Simulation summary

r2SCAN+rVV10 predicts that a neutral zirconium monovacancy in A15 Zr$_3$Sn (32-atom simulation cell) has a density of states within about 0.4 eV of the Fermi energy of 1.120 states/eV per atom. DFT-PBEsol predicts that a nickel atom occupying a platinum lattice site in orthorhombic PtCu$_2$ intermetallic [Immm] (20% Ni doping) has a density of states within about 0.4 eV of the Fermi energy of 0.562 states/eV per atom.